An O atom (bonded to 1 In and 3 Ga; to 1 In and 2 Ga without the defect; 2.50 Å from the defect) at an O vacancy holding one H (charge -1; as H on metal; the missing O was bonded to 3 Ga; nearest metals Ga at 1.9 Å, Ga at 2.1 Å, Ga at 2.2 Å, Ga at 3.2 Å and Ga at 3.3 Å) in amorphous In-Ga oxide (In:Ga = 1:5) was studied in r2SCAN meta-GGA (remark: not checked against measurements; a learned potential made the glass; metals trap two of the electrons, and in HSE06 such forms are almost never as stable as charge +1; without the cell's charged background, about 0.2 eV higher per unit of positive charge; with the core hole its sign may differ), where its initial-state O 1s binding-energy shift (relative to its element's mean in the defect-free film) equals -0.70 eV and its initial-state O 1s binding-energy shift (relative to the same atom without the defect) equals -0.11 eV.
The Si_Ga–C_As complex in zincblende gallium arsenide [F-43m] (charge 0, C3v symmetry, local vibrational mode: the 4th highest of 4) was studied in r2SCAN meta-GGA, where its harmonic wavenumber equals 335 cm-1, its harmonic wavenumber (³⁰Si in place of ²⁸Si at the defect's Si) equals 328 cm-1 and its harmonic wavenumber (¹³C in place of ¹²C at the defect's C) equals 334 cm-1.
near-interfacial V_O defect with one H atom added, a-HfO2 on a-SiO2 (a-HfO2 side of interface 1, d = 2.0 Å) was studied in r2SCAN meta-GGA (remark: one site in one model; a metastable level in HSE06; the glass itself may hold the carrier; includes a wider rearrangement of the stack; the same calculation in HSE06 missed its lab check), where its transition level above valence band of amorphous HfO2 (0/-1) equals 3.56 eV, its transition level above valence band of amorphous HfO2 (-1/-2) equals 4.18 eV and its transition level above valence band of amorphous HfO2 (-2/-3) equals 4.10 eV.
Within r2SCAN meta-GGA, an O atom (bonded to 1 Ga and 2 Zn; to 1 Ga and 3 Zn without the defect; 2.82 Å from the defect) at an O vacancy holding two H (charge 0; as two H on metals; the missing O was bonded to 1 Ga and 3 Zn; nearest metals Ga at 1.8 Å, Zn at 2.0 Å, Zn at 2.7 Å, Zn at 2.8 Å and Zn at 3.1 Å) in amorphous Ga-Zn oxide (Ga:Zn = 1:5) (remark: not checked against measurements; a learned potential made the glass; with the core hole its sign may differ) is found to have an initial-state O 1s binding-energy shift (relative to its element's mean in the defect-free film) of -0.28 eV and an initial-state O 1s binding-energy shift (relative to the same atom without the defect) of 0.01 eV.
The band of the symmetric C-H stretch of CH3 bonded to O (3 modes per cell) at the reacting site after the step Hf-O-H* + Ti(OMe)4 → Hf-O-Ti(OMe)3* + MeOH (earlier: HfCl4 binds at O-H and loses Cl as HCl, then H2O replaces the grafted group's Cl with OH, releasing HCl (three times)) on α-cristobalite SiO2(101) with 4.9 single silanols per nm² (1.6 nm² cell) was studied in rev-vdW-DF2 (remark: not checked against measurements; the product may have lower forms), where its infrared intensity (per cell, field normal to the surface) equals 63 km/mol.
Yttrium diffusion via vacancies in niobium trialuminide [I4/mmm] (substitutional on the Al site, paired with V_Al) was studied in r2SCAN meta-GGA, where its Bader charge of Y (in the lowest state) equals 1.32 e, its magnetic moment of Y (in the lowest state) equals 0 μB, its relaxation volume (in the lowest state) equals 9.5 Å³, its shortest Y-Nb distance (in the lowest state) equals 2.75 Å and its shortest Y-Al distance (in the lowest state) equals 2.85 Å.
the aqueous cleavage of the Si-O bond of Si(CH3)2-O in the ring Si(CH3)2O(SiH2O)3 (a cluster model of a low-k organosilicate) by HF (3 further explicit waters, etchant at 1 mol/L, associative path) was studied in ωB97M-V/SMD//B3LYP-D4 (remark: this method missed its lab check), where its electronic energy of the reactant complex relative to the separated reactants equals -29.7 kJ/mol, its electronic energy of the first transition state relative to the separated reactants (Si-F forms and 2 H transfers) equals 30.3 kJ/mol, its electronic energy of the intermediate relative to the separated reactants (adduct) equals 22.7 kJ/mol, its electronic energy of the second transition state relative to the separated reactants (Si-O breaks and 2 H transfers) equals 27.8 kJ/mol and its electronic energy of the product complex relative to the separated reactants equals -40.0 kJ/mol.
Within LAK on r²SCAN geometries, a Zn atom (bonded to 5 O; to 4 O without the defect; 3.35 Å from the defect) at an O vacancy holding two H (charge 0; as two H on metals; the missing O was bonded to 2 Ga and 2 Zn; nearest metals Zn at 1.9 Å, Ga at 2.0 Å, Ga at 2.1 Å, Zn at 2.4 Å and Zn at 3.4 Å) in amorphous 1:3:2 indium-gallium-zinc oxide (remark: such values missed their lab check; a learned potential made the glass) is found to have a quadrupole coupling C_Q of ⁶⁷Zn of -23.9 MHz.
Within rev-vdW-DF2, an ordered monolayer of the phosphonic acid C8H19O3P (R-PO(OH)2 → RPO3* + H2, R = octyl) on bare Ag(111) (3.97 molecules per nm², 2 per cell) (remark: this kind of calculation missed its lab check; such changes were mostly too negative) is found to have a change in work function on coating of 0.48 eV.
The reaction Si-H* + WCl5 → Si-WCl4* + HCl (ligand exchange on a hydrogen-ended surface) on Si(100)-2×1 fully terminated by H–Si–Si–H dimers (simulation box cross-sectional area: 1.18 nm2) was studied in HSE06-D3(BJ)//r²SCAN+rVV10 with a ωB97M-V cluster correction (remark: not checked against measurements), where its adsorption energy before reaction (negative if bound) equals -0.96 eV, its reaction energy (from the separated reactants to the separated products) equals -0.43 eV, its reaction energy (from the separated reactants to the adsorbed products, before desorption) equals -0.41 eV and its desorption energy of the gaseous product equals -0.02 eV.
Cd on Al's site in CuAl2 [I4/mcm] was studied in optB86b-vdW on r²SCAN geometries (remark: not checked against measurements), where its solution energy (against bulk Cd and bulk Al) equals 0.70 eV.
Within HSE06 hybrid DFT, the N_C–N_C complex in carbon [Fd-3m] (charge +1, spin 1/2, about D3d symmetry, nucleus: C with 4 C at 1.53 to 1.54 Å, 2.92 Å from the atom with the most spin, mean of 6 alike) is found to have a principal ¹³C hyperfine value (smallest in size) of 0.04 MHz, a principal ¹³C hyperfine value (middle in size) of -0.16 MHz, a principal ¹³C hyperfine value (largest in size) of 1.43 MHz and a core-polarization part of the isotropic ¹³C hyperfine coupling of 0.08 MHz.
AlH3(N(CH3)3) adsorbed on Al-terminated D023-ZrAl3(110) was studied in optB88-vdW//rev-vdW-DF2 (remark: the same calculation in rev-vdW-DF2 missed its lab check on binding energies; some starts fell apart, so it may be short-lived), where its harmonic free energy of adsorption at 10 Pa (200 °C) equals -0.33 eV, its harmonic free energy of adsorption at 10 Pa (300 °C) equals -0.06 eV and its harmonic free energy of adsorption at 10 Pa (400 °C) equals 0.21 eV.
The Ga_Zr–Cl_O complex in monoclinic zirconia [P21/c] (charge -1, spin 1/2, on the O site with 3 Zr at a mean 2.09 Å, about C1 symmetry, nucleus: Ga with 5 O at 1.90 to 2.11 Å and 1 Cl at 2.34 Å, part of the defect, 4.63 Å from the atom with the most spin) was studied in HSE06 hybrid DFT (remark: this charge is never the stable one; the sign means little, as η is near 1), where its quadrupole coupling eQVzz/h of ⁶⁹Ga equals -14.4 MHz and its field-gradient asymmetry η equals 0.93.
near-interfacial V_O defect with one S atom added, a-HfO2 on a-In2O3 (a-In2O3 side of interface 1, d = 0.6 Å) was studied in HSE06 hybrid DFT (remark: one site in one model; a lower state of another sort isn't counted; a lower structure may be missing; the passivant doesn't stay bonded at the defect; includes a wider rearrangement of the stack; not checked against measurements), where its binding energy (positive if bound) relative to a free S atom (Fermi level at the VBM of amorphous In2O3) equals 10.32 eV and its binding energy (positive if bound) relative to a free S atom (Fermi level at mid-gap of amorphous In2O3) equals 6.25 eV.
Within PBEsol (partly with r²SCAN force constants) + T-matrix and Boltzmann transport, O on Sb's site in zinc-blende GaSb [F-43m] (charge -1, O relaxed off the site, no free-carrier scattering, 1e20 defects/cm³) (remark: the same calculation in r2SCAN missed its lab check on dopants that give free carriers; from a small supercell, whose images affect the defect strongly; the host's gap nearly or wholly closes in this functional; sensitive to a small gap between the defect's levels) is found to have a mean phonon-defect scattering rate from the mass change alone (0.5 THz) of 0.048 ns⁻¹, a mean phonon-defect scattering rate from the mass change alone (1 THz) of 0.89 ns⁻¹, a mean phonon-defect scattering rate from the mass change alone (1.5 THz) of 8.4 ns⁻¹, a mean phonon-defect scattering rate from the mass change alone (2 THz) of 31 ns⁻¹ and a mean phonon-defect scattering rate from the mass change alone (3 THz) of 16 ns⁻¹.
Within r²SCAN+rVV10, the reaction Ta-O + CH3OH → Ta-OCH3 + H-O of one molecule with one Ta-O bond in amorphous phase of Ta2O5 (with the unreacted molecule adjacent to a single typical 2.11 Å bond, target Ta 6-fold coordinated by O, leaving O 3-fold by Ta at 104° and 127° to the bond) (remark: a learned potential made the glass; other bonds change too) is found to have a distance from the attacked Ta to the leaving O of 2.06 Å, a distance from the attacked Ta to the molecule's O of 2.39 Å, a distance from the molecule's O to the transferred H of 1.00 Å and a distance from the leaving O to the transferred H of 2.41 Å.
An O atom (bonded to 3 In; 3.69 Å from the defect) at interstitial H (charge +1; as a hydroxyl; nearest metals In at 2.6 Å, In at 2.7 Å, In at 3.1 Å, In at 3.3 Å and In at 3.4 Å) in amorphous In2O3 was studied in LAK on r²SCAN geometries (remark: such values missed their lab check; a learned potential made the glass; includes a lasting rearrangement of the glass), where its quadrupole coupling C_Q of ¹⁷O equals 4.56 MHz.
Within LAK on r²SCAN geometries, an O atom (bonded to 4 Zn; 2.69 Å from the defect) at interstitial H (charge -1; as H on metal; nearest metals Zn at 1.6 Å, Zn at 1.9 Å, Zn at 2.1 Å, Zn at 3.0 Å and Zn at 3.1 Å) in amorphous indium zinc oxide with an atomic In:Zn ratio of 1:5 (remark: such values missed their lab check; a learned potential made the glass; usually not the lowest form at this charge) is found to have a quadrupole coupling C_Q of ¹⁷O of 2.22 MHz.
Within r²SCAN+rVV10, Sr and Sn co-doped wurtzite AlN (25% and 25% of cation sites, respectively) (unstressed, one Al24Sr12Sn12N48 SQS, uniform polarity inversion across the flat-layer hexagonal state) is found to have a mean travel of the anions relative to the cations of 1.211 Å and an effective charge of an anion over its travel of -3.00 e.
The V_F–V_F complex in calcium fluoride [Fm-3m] (lowest formation energy configuration for each q) was studied in DD-r²SCAN (remark: the supercell may bias an open shell's anisotropy; not checked against measurements), where its slope of the formation energy with tensile biaxial strain in the (001) plane (charge +1, Fermi level at the valence band top, minimum over orientations) equals -21 meV/%, its slope of the formation energy with tensile biaxial strain in the (001) plane (charge +1, Fermi level at the valence band top, maximum over orientations) equals -15 meV/%, its slope of the formation energy with tensile strain under uniaxial stress along [110] (charge +1, Fermi level at the valence band top, minimum over orientations) equals -10 meV/% and its slope of the formation energy with tensile strain under uniaxial stress along [110] (charge +1, Fermi level at the valence band top, maximum over orientations) equals -2 meV/%.
Within ωB97M-V//r²SCAN+rVV10, the reaction Hf* + PMe3(g) → Hf(PMe3)* at a top Hf atom (originally bonded to 6 F) on amorphous-phase HfOF2 (periodic surface cell, 1.39 nm² in area) (remark: not checked against measurements; one site of one small amorphous model) is found to have a reaction energy of the ligand's uptake of -1.24 eV.
A surface Ti atom (bonded to 5 O, and to Cl of the adsorbate; 1.6 Å below the adsorbate-free surface's top heavy atom; one of 2 alike) beside intact adsorbed TiCl4 on hydroxylated anatase TiO2(001) at a terminal OH coverage of 4.7 nm⁻² (adsorbed at a surface density of 0.78 × 10¹⁴ per cm²) was studied in r²SCAN ΔSCF on r²SCAN+rVV10 geometries (remark: its lab check passed, but had no case like this; the real surface's full reconstruction is left out; a bond of the surface opens; less sure for a transition metal in a compound), where its core-level Ti 2p3/2 binding-energy shift (relative to the substrate's own line) equals -0.14 eV, its initial-state part of the Ti 2p3/2 shift (relative to the substrate's own line) equals -0.29 eV and its final-state (screening) part of the Ti 2p3/2 shift (relative to the substrate's own line) equals 0.15 eV.
Within r2SCAN meta-GGA, Mg in solid solution in RuTi [Pm-3m] (chemical potentials bounded by the elemental phases or spontaneous vacancy formation, competing compounds not considered) (remark: this method missed its lab check; may not be converged with the cell's size; this route is in doubt) is found to have an equilibrium activation energy of diffusion by Ti vacancies, from its most stable site (Ru-rich) of 5.04 eV and an equilibrium activation energy of diffusion by Ti vacancies, from its most stable site (Ti-rich) of 7.14 eV.
An O atom (neighbours Ga at 1.86 Å (which has 4 O), Ga at 1.87 Å (4 O), Ga at 1.89 Å (5 O)) in amorphous Ga-Zn oxide (Ga:Zn = 2:1) (defect-free, quenched sample 5, 1 eV broadening, energy scale calibrated to ZnO's measured peak) was studied in LAK with a full core hole on r²SCAN geometries (remark: such values missed their lab check; a learned potential made the glass), where its onset of the O K-edge absorption (where the cross-section reaches 0.25 Mb) equals 533.34 eV, its centroid of the O K-edge absorption (over 528 to 548 eV) equals 539.07 eV, its peak energy of the O K-edge absorption (1st of 2 peaks) equals 534.7 eV and its peak energy of the O K-edge absorption (2nd of 2 peaks) equals 537.3 eV.
t-phase (P42/nmc) HfO2 with Ca dopants on 3.12% of cation sites and both compensating (1.56%) and uncompensated (1.56%) vacancies on the O sublattice (zero stress, one Hf31CaO62 special quasirandom structure (SQS)) was studied in DFT-LDA (remark: the same calculation in r2SCAN+rVV10 missed its lab check; the tetragonal cell is distorted, and is tetragonal only on average), where its mean static permittivity (at fixed strain) equals 33.9, its lowest principal static permittivity (at fixed strain) equals 21.8, its middle principal static permittivity (at fixed strain) equals 35.2 and its highest principal static permittivity (at fixed strain) equals 44.8.
Mn_Si in zincblende SiGe (an ordered alloy, charge -1, spin 2, about Cs symmetry, nucleus: Si with 4 Ge at 2.37 to 2.41 Å, 3.95 Å from the atom with the most spin, mean of 2 alike) was studied in r²SCAN on HSE06 geometries (remark: may be spin-contaminated; the isotropic part lacks core polarization), where its isotropic ²⁹Si hyperfine coupling a equals -6.17 MHz and its axial ²⁹Si hyperfine coupling b (A∥ = a + 2b) equals -0.41 MHz.
Within PBE0-D3(BJ)/SMD//B3LYP-D4 with 12 explicit outer waters, the aqueous equilibrium [Co(C3H2O4)(H2O)4]⁺ ⇌ [Co(C3H2O4)(OH)(H2O)3] + H⁺ (ligand, in any protonation state: malonate) (remark: the same calculation in ωB97M-V/SMD missed its lab check; the method's mean absolute error on like measurements is 2.2 log units; a structure keeps a stray imaginary mode) is found to have a pKa at 25 °C of 5.2.
An ordered monolayer of the alcohol C12H26O (R-OH → RO* + H*, R = dodecyl, H* on a surface anion) on bare α-Al2O3(1-102) slab (molecular coverage 4.11 nm⁻², 1 per periodic cell) was studied in r²SCAN+rVV10 on rev-vdW-DF2 geometries (remark: this kind of calculation missed its lab check; such changes were mostly too negative), where its change in work function on coating (the step in the vacuum level, with no band bending) equals -0.46 eV.
the gas-phase reaction Ni(OAc)2 → Ni(OAc) + OAc was studied in a collision-limit estimate on PBE0-D3(BJ) (remark: not checked against measurements; a ground state's spin is unsure), where its log10 of an upper bound on the high-pressure rate constant in s⁻¹ (200 °C) equals -25.1, its log10 of an upper bound on the high-pressure rate constant in s⁻¹ (300 °C) equals -17.4 and its log10 of an upper bound on the high-pressure rate constant in s⁻¹ (400 °C) equals -12.0.
perovskite (BaTiO3)_8 containing 1 Ti-site Zn and 2 Ba-site La (most stable configuration found, fully relaxed, monoclinic Cm, pseudocubic a ≤ b ≤ c) was studied in DFT-LDA (remark: not checked against measurements; the cell is polar, so this may be a frozen ferroelectric's response; includes local shifts around the defects), where its ionic polarization from formal charges equals 16.9 μC/cm².
Within harmonic transition-state theory on rev-vdW-DF2, the reaction Rh(C2H4)2(Cp)* → Rh(cyclo[CCHCHCHCH])(C2H4)2* + H* on Si-terminated MnP-type RhSi(011) (axes b < a < c) (remark: this method missed its lab check on barriers; an adsorbate's ring lies on the surface, and has nearly left its metal) is found to have a log10 of the backward rate constant in s⁻¹ (300 °C, per site at unit coverages) of -1.4.